DFT results

compound & method & energy change on exchange with a top-layer atom [eV] \\
\hline
a single Au adatom on Al(111) under 1.5% of biaxial tension & r²SCAN+rVV10 & 0.141 \\